Computed values

With LAK on r2SCAN geometries, we obtain for a Ga atom (neighbours O at 1.86, 1.88 and 1.92 Å; H at 1.57 Å; nearest metal Zn at 2.85 Å; 1.57 Å from the defect) at an O vacancy holding two H (charge 0; as two H on metals; the missing O was bonded to 2 Ga and 2 Zn; nearest metals Zn at 1.9 Å, Ga at 2.0 Å, Ga at 2.1 Å, Zn at 2.4 Å and Zn at 3.4 Å) in amorphous phase of In-Ga-Zn-O with 1:3:2 cation stoichiometry (remark: such values missed their lab check; a learned potential made the glass) a ⁷¹Ga quadrupole coupling C_Q (eQV_zz/h) of 22.6 MHz and an electric field gradient asymmetry parameter of 0.86.
Calculations on a boron–aluminum defect pair (B_Si–Al_Si) in tetragonal hafnium(IV) silicate (I4₁/amd) (charge -1, spin 1/2, about Cs symmetry, nucleus: Hf with 8 O at 2.08 to 2.36 Å, 2.36 Å from the atom with the most spin) with PBEsol on HSE06 geometries (remark: the isotropic part lacks core polarization) yield an isotropic component of the ¹⁷⁷Hf hyperfine tensor of -9.13 MHz and a ¹⁷⁷Hf dipolar HFC A_dip (A∥ = A_iso + 2A_dip) of -0.38 MHz.